SrP (space group P6̄m2) (on the lattice of CaP) was studied in HSE06, where its theoretical VBM–CBM gap equals 1.2 eV.
SnMg₃Te₄ (space group P4/mmm) was studied in HSE12s, where its theoretical VBM–CBM gap equals 0.0 eV.